| Crystal | Symmetry | Theory | Valence-band hole effective mass within the ab plane [mₑ] |
|---|---|---|---|
| K3Mg2CoF9 | P-3m1 | r²SCAN+U | 17 |